Calculated properties

ZrKCs2OH5 [#107] (under uniaxial strain of -1% in the [100] direction) was studied in HSE06, where its calculated energy band gap equals 3.07 eV.